Calculated properties

Within r2SCAN+rVV10, TaOIBrCl in C2/m is found to have an electron effective mass of 3.40 m0.
Rb$_2$NaAsF$_6$ in Fm-3m was studied in DFT-r2SCAN, where its electron effective mass equals 1.40 m0.